Calculated properties

Within HSE, Pd on Ge's site in rutile GeO2 (space group P42/mnm) (in its lowest form at each charge) (remark: not checked against measurements) is found to have a V_rel (q = 0) of 3.4 Å3, a formation energy sensitivity to equibiaxial tensile strain in the (001) plane for the defect with charge 0, ∂E_form/∂ε of -29 meV/% and a slope of defect formation energy vs. axial tensile strain, uniaxial stress in the [100] direction, q = 0 of -8 meV/%.
A hafnium-for-aluminum substitution paired with a hafnium-for-aluminum substitution in theta-aluminum(III) oxide (lowest-energy configuration for each charge state) was studied in DD-r2SCAN (remark: not checked against measurements), where its V_rel (q = 0) equals 20.9 Å3, its formation energy sensitivity to equibiaxial tensile strain in the (001) plane for the defect with charge 0, ∂E_form/∂ε equals -462 meV/% and its slope of defect formation energy vs. axial tensile strain, uniaxial stress in the [100] direction, q = 0 equals -55 meV/%.
Mo on Sn's site in rutile SnO2 (space group P42/mnm) (in its lowest form at each charge) was studied in r²SCAN (remark: not checked against measurements), where its relaxation volume ΔV_rel of the +2 charge state, Fermi energy at the valence band edge equals -4.2 Å3, its charge-state +2 relaxation volume, Fermi level pinned to the conduction band edge equals 12.9 Å3, its biaxial strain coefficient of the formation energy ((001) plane, tensile strain positive) in charge state +2, Fermi energy at the valence-band maximum equals 60 meV/% and its strain coefficient of the formation energy for uniaxial stress along [100], tension positive, charge state q = +2, EF = VBM equals 12 meV/%.
Within GGA-PBEsol, interstitial Sb in HfSiO4 (space group I41/amd) (in the lowest form on its migration path) (remark: a rival form or path lies close; not checked against measurements) is found to have a relaxation volume ΔV_rel of the -1 charge state, Fermi energy at the valence band edge of 20.9 Å3 and a charge-state -1 relaxation volume, Fermi level pinned to the conduction band edge of 17.2 Å3.
Within HSE, an interstitial calcium atom in tetragonal zirconium(IV) silicate (space group I41/amd) (in the lowest-lying minimum on its diffusion path) (remark: not checked against measurements) is found to have a relaxation volume ΔV_rel of the +2 charge state, Fermi energy at the valence band edge of 17.2 Å3 and a charge-state +2 relaxation volume, Fermi level pinned to the conduction band edge of 26.0 Å3.
Within DD-r2SCAN, As on Ga's site next to B on Ga's site in zinc-blende GaAs (space group F-43m) (in its lowest form at each charge) is found to have a V_rel (q = 0) of -11.7 Å3, a biaxial strain coefficient of the defect formation energy ((001) plane, tensile positive), lowest value over all orientations, charge state 0 of 11 meV/%, a (dE_f/dε_∥)_max over orientations, (001) biaxial strain, tension positive, q = 0 of 88 meV/%, a minimum ∂E_form/∂ε over orientations, uniaxial tension along [110] with lateral relaxation, charge state 0 of -59 meV/% and a strain derivative of the defect formation energy for uniaxial stress along [110] (tensile strain positive), charge state 0, maximum over defect orientations of 70 meV/%.
Within HSEsol, Ca on Ga's site next to Ti on Ga's site in beta-Ga2O3 (space group C2/m) (in its lowest form at each charge) (remark: not checked against measurements) is found to have a V_rel (q = 0) of 12.8 Å3, a formation energy sensitivity to equibiaxial tensile strain in the (001) plane for the defect with charge 0, ∂E_form/∂ε of -241 meV/% and a slope of defect formation energy vs. axial tensile strain, uniaxial stress in the [100] direction, q = 0 of -53 meV/%.
Within r²SCAN, a magnesium-for-hafnium substitution paired with a scandium-for-hafnium substitution in monoclinic hafnium(IV) oxide (space group P21/c) (lowest-energy configuration for each charge state) (remark: the pair may not be bound; not checked against measurements) is found to have a relaxation volume ΔV_rel of the -3 charge state, Fermi energy at the valence band edge of 4.9 Å3, a charge-state -3 relaxation volume, Fermi level pinned to the conduction band edge of 2.3 Å3, a biaxial strain coefficient of the formation energy ((001) plane, tensile strain positive) in charge state -3, Fermi energy at the valence-band maximum of -95 meV/% and a strain coefficient of the formation energy for uniaxial stress along [100], tension positive, charge state q = -3, EF = VBM of -139 meV/%.
A bismuth-for-indium substitution in zinc-blende indium monophosphide (space group F-43m) (lowest-energy configuration for each charge state) was studied in r²SCAN, where its V_rel (q = 0) equals 15.4 Å3, its formation energy sensitivity to equibiaxial tensile strain in the (001) plane for the defect with charge 0, ∂E_form/∂ε equals -59 meV/% and its slope of defect formation energy vs. axial tensile strain, uniaxial stress in the [110] direction, q = 0 equals -30 meV/%.
Within DD-r2SCAN, an aluminum-for-silicon substitution paired with a vacant oxygen site in sinoite (disilicon dinitride oxide) (lowest-energy configuration for each charge state) (remark: not checked against measurements) is found to have a relaxation volume ΔV_rel of the +1 charge state, Fermi energy at the valence band edge of 8.7 Å3, a charge-state +1 relaxation volume, Fermi level pinned to the conduction band edge of 18.8 Å3, a biaxial strain coefficient of the formation energy ((001) plane, tensile strain positive) in charge state +1, Fermi energy at the valence-band maximum of -82 meV/% and a strain coefficient of the formation energy for uniaxial stress along [100], tension positive, charge state q = +1, EF = VBM of 61 meV/%.
Within r²SCAN, Hf on Al's site in rhombohedral LaAlO3 (space group R-3c) (in its lowest form at each charge) (remark: rough, as the host's stress is far from linear; not checked against measurements) is found to have a relaxation volume ΔV_rel of the +1 charge state, Fermi energy at the valence band edge of 15.8 Å3, a charge-state +1 relaxation volume, Fermi level pinned to the conduction band edge of 14.9 Å3, a biaxial strain coefficient of the formation energy ((001) plane, tensile strain positive) in charge state +1, Fermi energy at the valence-band maximum of -327 meV/% and a strain coefficient of the formation energy for uniaxial stress along [100], tension positive, charge state q = +1, EF = VBM of -73 meV/%.
Au on Si's site next to interstitial Fe in diamond cubic Si (space group Fd-3m) (in its lowest form at each charge) was studied in r²SCAN (remark: the spin is unsure), where its V_rel (q = 0) equals 6.0 Å3, its biaxial strain coefficient of the defect formation energy ((001) plane, tensile positive), lowest value over all orientations, charge state 0 equals -148 meV/%, its (dE_f/dε_∥)_max over orientations, (001) biaxial strain, tension positive, q = 0 equals 5 meV/%, its minimum ∂E_form/∂ε over orientations, uniaxial tension along [110] with lateral relaxation, charge state 0 equals -75 meV/% and its strain derivative of the defect formation energy for uniaxial stress along [110] (tensile strain positive), charge state 0, maximum over defect orientations equals 23 meV/%.
A magnesium-for-silicon substitution paired with antisite silicon on the carbon sublattice in 4H-carborundum (lowest-energy configuration for each charge state) was studied in DD-r2SCAN (remark: not checked against measurements), where its relaxation volume ΔV_rel of the +3 charge state, Fermi energy at the valence band edge equals 10.5 Å3, its charge-state +3 relaxation volume, Fermi level pinned to the conduction band edge equals 11.9 Å3, its biaxial strain coefficient of the formation energy ((001) plane, tensile strain positive) in charge state +3, Fermi energy at the valence-band maximum equals -350 meV/%, its rate of change of the formation energy with uniaxial-stress tensile strain along [100], q = +3, Fermi energy at the valence band edge, lowest value over orientations equals -268 meV/% and its max ∂E_form/∂ε for [100] uniaxial stress, tension positive, maximum taken over orientations, charge state q = +3, εF = VBM equals -75 meV/%.
A manganese-for-gallium substitution in zinc-blende gallium(III) antimonide (lowest-energy configuration for each charge state) was studied in DD-r2SCAN (remark: not checked against measurements), where its relaxation volume ΔV_rel of the -1 charge state, Fermi energy at the valence band edge equals 4.2 Å3, its charge-state -1 relaxation volume, Fermi level pinned to the conduction band edge equals -19.0 Å3, its biaxial strain coefficient of the formation energy ((001) plane, tensile strain positive) in charge state -1, Fermi energy at the valence-band maximum equals -17 meV/% and its strain coefficient of the formation energy for uniaxial stress along [110], tension positive, charge state q = -1, EF = VBM equals -8 meV/%.
Within r²SCAN, interstitial S in Ru2Al3 (space group I4/mmm) (most stable site, S next to 2 Al and 4 Ru) (remark: rough, from a coarse k-mesh) is found to have a relaxation volume of 20.7 Å3.
Within r²SCAN, substitutional magnesium paired with substitutional tin in cubic diamond (carbon) (lowest-energy configuration for each charge state) is found to have a relaxation volume ΔV_rel of the -1 charge state, Fermi energy at the valence band edge of 24.5 Å3, a charge-state -1 relaxation volume, Fermi level pinned to the conduction band edge of 23.7 Å3, a (dE_f/dε_∥)_min over orientations, (001) biaxial strain, tension positive, q = -1, EF = E_VBM of -1304 meV/%, an upper bound over defect orientations of the formation energy change per unit tensile biaxial strain in the (001) plane, charge -1, Fermi level at VBM of -1188 meV/%, a rate of change of the formation energy with uniaxial-stress tensile strain along [110], q = -1, Fermi energy at the valence band edge, lowest value over orientations of -944 meV/% and a max ∂E_form/∂ε for [110] uniaxial stress, tension positive, maximum taken over orientations, charge state q = -1, εF = VBM of -343 meV/%.